Task: estimate the r2SCAN meta-GGA result for Sc3Hf3TaN8 [R-3m].
Answer: field gradient Vzz (Sc) 0.56 ×10²¹ V/m², field gradient's asymmetry (Sc) 0.13, quadrupole coupling size (Sc) 2.95 MHz, highest NQR line (Sc) 0.632 MHz, field gradient Vzz (Hf) -4.21 ×10²¹ V/m² and field gradient's asymmetry (Hf) 0.77

Task: estimate the r2SCAN meta-GGA result for Ba2Pt5Si4 [C2/m, monoclinic].
Answer: field gradient Vzz (Ba) 9.93 ×10²¹ V/m², field gradient's asymmetry (Ba) 0.31, quadrupole coupling size (Ba) 56.7 MHz and highest NQR line (Ba) 28.8 MHz